crystal	system	theory	remark	result
clean (111) surface of iridium	band of the antisymmetric deformation of CH3 bonded to N (mixed with the umbrella of CH3 bonded to N; the higher in wavenumber of 2 such; 16 modes per cell) at the reacting site after the step Hf(NMe2)4 → Hf(NMe2)3* + NMe2*, computational cell 1.0 nm² in area	PBEsol	not checked against measurements; the product may have lower forms	infrared intensity (per cell, field normal to the surface) 15 km/mol
Si(110) with adsorbed H covering the rest of the surface	band of the umbrella of GeH3 bonded to Si (mixed with the umbrella of GeH3 bonded to Ge; one mode per cell) at the reacting site after the step Ge2H6(g) → GeH3* + GeH3* (at two bonded surface atoms (bare Si and bare Ge)), computational cell 1.3 nm² in area	rev-vdW-DF2	not checked against measurements; the product may have lower forms	infrared intensity (per cell, field normal to the surface) 110 km/mol
hydroxylated monoclinic HfO2(-111) with terminal and bridging OH densities of 2.3 and 2.3 nm⁻² respectively	band of the S-C stretch of CH3 bonded to S (mixed with the skeletal bend at S bonded to C and three O; one mode per cell) at the reacting site after the step OH* + MeSO3H → O3SMe* + H2O, computational cell 1.3 nm² in area	r2SCAN+rVV10	not checked against measurements; the product may have lower forms	infrared intensity (per cell, field normal to the surface) 8.6 km/mol
hydroxylated α-cristobalite SiO2(101) (single silanols, 4.9 OH/nm²)	band of the rock of CH3 bonded to Si (mixed with the antisymmetric Si-C stretch of CH3 bonded to Si; the 2nd highest in wavenumber of 3 such; 2 modes per cell) at the reacting site before the step O-SiMe3* + MoO2Cl2 → O-MoO2Cl* + SiMe3Cl (earlier: SiMe3(NMe2) binds at O-H and loses NMe2 as HNMe2), computational cell 1.6 nm² in area	r2SCAN+rVV10	not checked against measurements	infrared intensity (per cell, field normal to the surface) 0.2 km/mol
amorphous InGaZnO4 with 6.9 OH per nm²	band of the O-H stretch of OH bonded to Ga and Ti (one mode per cell) at the reacting site after the step O-H* + TiCl4 → O-TiCl3* + HCl, 1.2 nm² cell	PBEsol	not checked against measurements; one small patch, and a learned potential made the glass; the product may have lower forms	infrared intensity (per cell, field normal to the surface) 19 km/mol
hydroxylated α-Al2O3(1-102), with 4.1 terminal OH and 4.1 bridging OH per nm²	band of the O-H stretch of hydrogen-bonded OH bonded to three Al (the lower in wavenumber of 2 such; one mode per cell) at the reacting site after the step O-H* + HfCl4 → O-HfCl3* + HCl, 1.2 nm² cell	r2SCAN+rVV10	not checked against measurements; the product may have lower forms	infrared intensity (per cell, field normal to the surface) 120 km/mol
clean (110) surface of molybdenum	band of the C-H stretch of CH bonded to two C and two Mo (the higher in wavenumber of 2 such; one mode per cell) at the reacting site after the step aniline → NHPh* + H* (aniline dissociates at a bond to H), computational cell 1.1 nm² in area	rev-vdW-DF2	not checked against measurements; the product may have lower forms	infrared intensity (per cell, field normal to the surface) 0.3 km/mol
clean (110) surface of tungsten	band of the symmetric W-O stretch of O bonded to three W (one mode per cell) at the reacting site after the step MoO2Cl2 → MoOCl2* + O*, computational cell 1.1 nm² in area	r2SCAN+rVV10	not checked against measurements; the product may have lower forms	infrared intensity (per cell, field normal to the surface) 1.6 km/mol
(0001)-oriented β-Si3N4 with 6.0 NH2 and 6.0 NH surface species per nm²	band of the scissor of NH2 bonded to Si (mixed with the scissor of NH2 bonded to Hf; one mode per cell) at the reacting site before the step N-Hf(NH2)(NMe2)2* + NH3 → N-Hf(NH2)2(NMe2)* + HNMe2 (earlier: Hf(NMe2)4 binds at N-H and loses NMe2 as HNMe2, then NH3 replaces the grafted group's NMe2 with NH2, releasing HNMe2), computational cell 1.5 nm² in area	r2SCAN+rVV10	not checked against measurements	infrared intensity (per cell, field normal to the surface) 0.0 km/mol
clean (0001) surface of ruthenium	band of the bend of CH bonded to two C and Co (mixed with the skeletal bend at CH bonded to two C and Co; the 6th highest in wavenumber of 6 such; 5 modes per cell) at the reacting site after the step CoCp(CO)2 → Co(C5H5)(CO)* + CO*, computational cell 1.0 nm² in area	rev-vdW-DF2	not checked against measurements; the product may have lower forms	infrared intensity (per cell, field normal to the surface) 31 km/mol
(10-10) face of AlN whose topmost Al atoms each carry one NH2 and whose topmost N atoms each carry one H	band of the rock of NH2 bonded to Hf (the lower in wavenumber of 2 such; 2 modes per cell) at the reacting site before the step N-H* + N-Hf(NH2)3* → (N)2Hf(NH2)2* + NH3 (earlier: HfCl4 binds at N-H and loses Cl as HCl, then NH3 replaces the grafted group's Cl with NH2, releasing HCl (three times)), computational cell 0.9 nm² in area	rev-vdW-DF2	not checked against measurements; less sure, as it couples to atoms that were held	infrared intensity (per cell, field normal to the surface) 7.4 km/mol
H–Ge(100)(2×1) with one Ge–H bond per dimer atom	band of the C-H stretch of CH2 bonded to C and N (the higher in wavenumber of 2 such; one mode per cell) at the reacting site after the step Ge-H* + Hf(NEtMe)4 → Ge-NEtMe* + HfH(NEtMe)3, computational cell 1.3 nm² in area	PBEsol	not checked against measurements; the product may have lower forms; rough, from few k-points	infrared intensity (per cell, summed over both in-plane directions) 14 km/mol
O-capped TiN(111), 1 ML O at next-layer N sites, H on one O in three	band of the symmetric Mo-O stretch of O bonded to Mo (one mode per cell) at the reacting site after the step O-H* + MoO2Cl2 → O-MoO2Cl* + HCl, computational cell 0.9 nm² in area	PBEsol	not checked against measurements; an idealized termination; the product may have lower forms	infrared intensity (per cell, field normal to the surface) 38 km/mol
clean Si0.5Ge0.5(001)-2×1	band of the wag of SiH2 bonded to two Si (mixed with the twist of SiH2 bonded to two Si; rock of SiH3 bonded to Si; one mode per cell) at the reacting site after the step Si2H6(g) → Si2H5* + H* (at the two atoms of one dimer (bare Si and bare Si)), computational cell 2.5 nm² in area	rev-vdW-DF2	not checked against measurements; the product may have lower forms	infrared intensity (per cell, field normal to the surface) 10 km/mol